Simulation summary

1. cubic PdInSn [F-43m, #216], (110) surface: DFT-r2SCAN specific surface energy 0.80 J/m²